Task: estimate the DFT-PBEsol result for the point defect Sb_Cd (site 1 of 3) in ordered Mg₀.₄Cd₀.₆Te (Cm, monoclinic) (1/9 substitution).
Answer: net spin moment of the cell 0.998 μB and largest spin moment on one atom 0.253 μB

Q: What does DFT-PBEsol give for the (100) surface of Zr2InAl (I4/mmm) (4.3 Å film)?
A: The work function is 3.71 eV.